Simulation summary

| formula | system | method | remark | distance between the attacked Sn and the leaving O [Å] | Sn···H separation of the attacked centre and the guest molecule's attacking atom [Å] | internuclear distance r between the attacking and transferred H atoms of the molecule [Å] | distance d(O–H) between the leaving and transferred atoms [Å] |
|---|---|---|---|---|---|---|---|
| a-ZnSnO3 | reaction Sn-O + H2 → Sn-H + H-O of one molecule with one Sn-O bond, at one 1.96 Å bond picked for a low product, with the attacked Sn bonded to 5 O, and the leaving O to 1 Sn and 2 Zn at angles of 110° and 112° to the bond, with the molecule beside it, before it reacts | r²SCAN+rVV10 | a learned potential made the glass | 1.97 | 2.94 | 0.74 | 2.49 |